{"compound": "B7N2P5", "space_group": "I-4m2", "method": "PET-OMat-S (machine-learned potential)", "volume [Å³/atom]": 10.0}
{"compound": "SrAg2GeS4", "space_group": "Pmn2_1", "method": "SCAN+rVV10", "theoretical smallest direct gap [eV]": 1.874}
{"compound": "C6H8Br2N2Ni", "space_group": "P2/c", "method": "HSE", "theoretical smallest direct gap [eV]": 3.635}
{"compound": "TlSe-type InGaSe2", "space_group": "I4/mcm", "system": "at 2 GPa", "method": "r²SCAN+D3(BJ)", "volume [Å³/atom]": 23.9}
{"compound": "AuTlI4", "space_group": "C2/m", "method": "LDA", "remark": "doubtful: the gap is so narrow that the bands may be inverted", "hole mass (harmonic mean over directions) [m_e]": 1.416}
{"compound": "HfZr2PdNi3Sb4", "space_group": "Pm", "method": "r²SCAN-L", "density of states within about 0.4 eV of the Fermi level [states/eV per atom]": 0.473}
{"compound": "Sc4Sb2PSe", "space_group": "P4/mmm", "method": "GGA-PBEsol", "bulk modulus [GPa]": 83}
{"compound": "NaScRuH6", "space_group": "F-43m", "method": "r²SCAN", "theoretical smallest direct gap [eV]": 2.908}
{"compound": "Sn3O4", "space_group": "P21/c", "method": "rev-vdW-DF2", "hole mass (harmonic mean over directions) [m_e]": 2.707}
{"compound": "ZrRu2Si3", "space_group": "I4/mmm", "method": "GGA-PBEsol", "volume [Å³/atom]": 15.8}
{"compound": "C8H6Se2", "space_group": "P2_1/c", "system": "constrained to the C8H6S2 lattice", "method": "optB88-vdW", "theoretical band gap [eV]": 2.32}
{"compound": "α-oxygen (O)", "system": "under biaxial strain of -4.5% in the (100) plane", "method": "HSE06+D3(BJ)", "hole mass (harmonic mean over directions) [m_e]": 4.331, "largest spin moment on one atom [μB]": 0.834}
{"compound": "MgSiO3 post-perovskite", "space_group": "Cmcm", "measured": "MgSiO3 (enstatite, Pbca): band gap = 8.8 eV (300 K, normal-incidence specular reflectance)", "method": "AK13", "theoretical smallest direct gap [eV]": 6.577}
{"compound": "Ti3RuCoCu", "space_group": "I4/mmm", "system": "ordered, space group I4/mmm, 100% unlike pairs", "method": "rev-vdW-DF2", "remark": "doubtful: it includes the strain energy of another functional's geometry", "formation energy [eV/atom]": -0.39}
{"compound": "Fe2B", "space_group": "I4/mcm", "system": "+1.2% biaxial strain in the (001) plane", "measured": "unstrained Fe2B (I4/mcm): saturation moment per atom = 1.27 μB (extrapolated to 0 K)", "method": "r²SCAN+rVV10", "magnetic moment [μB/atom]": 1.55}
{"compound": "Nb2Pt2Se5Te3", "space_group": "P3m1", "method": "optB88-vdW", "density of states within about 0.4 eV of the Fermi level [states/eV per atom]": 0.506}